{"compound": "TaSe2", "space_group": "R-3m", "system": "on the lattice of TaS2", "method": "rVV10", "single-crystal elastic constant C33 [GPa]": 158.3, "single-crystal elastic constant C44 [GPa]": 31.47, "ν (Hill average)": 0.291}